First-principles data

At the PET-OMat-S (machine-learned potential) level, Bi<sub>2</sub>SnBa<sub>2</sub> (No. 36) shows an atomic volume of 42 Å³/atom.
At the HSE06 level, PdMg<sub>2</sub>O<sub>4</sub> (No. 65) shows an atomic volume of 11 Å³/atom.